crystal & space group & theory & result \\
\hline
Ba4Co & Fdd2 & DFT (r2SCAN) & density 4.025 g/cm³; mean distance to the nearest neighbour 2.892 Å; lattice constant a 14.71 Å; lattice constant b 15.11 Å; lattice constant c 9.029 Å; mean distance from the Co site to its 6 nearest neighbours 3.047 Å \\
KLuTe2 & P63/mmc & hybrid DFT (HSE06) & density 5.598 g/cm³; mean distance to the nearest neighbour 3.174 Å; lattice constant a 4.415 Å; lattice constant c 16.49 Å; mean distance from the K site to its 6 nearest neighbours 3.526 Å \\
orthorhombic magnesium manganite & No. 63 & DFT (r2SCAN) & density 4.892 g/cm³; mean distance to the nearest neighbour 1.972 Å; lattice constant a 2.918 Å; lattice constant b 9.669 Å; lattice constant c 9.539 Å; mean distance from the Mn site to its 6 nearest neighbours 2.023 Å \\
orthorhombic Ge2H6O2Te & No. 63 & HSE06+D3 & density 3.145 g/cm³; mean distance to the nearest neighbour 1.596 Å; lattice constant a 7.545 Å; lattice constant b 9.692 Å; lattice constant c 8.981 Å; mean distance from the Te site to its 2 nearest neighbours 1.817 Å \\